formula & space group & case & theory & E(ε) − E(0) [meV/atom] & stress along the uniaxial loading direction (positive for tension) [GPa] \\
\hline
AlScN2 & Cm & -3% uniaxial strain along [001] & PET-OMat-S (machine-learned potential) & 1.618 & -1.255 \\